DFT results

| Compound | Theory | Charge on the rhodium centre in the product by Hirshfeld partitioning [e] |
|---|---|---|
| RhH(PF3)3 + HCl → RhH2Cl(PF3)3 (gas phase, oxidative addition) | ωB97X-D3(BJ) | 0.09 |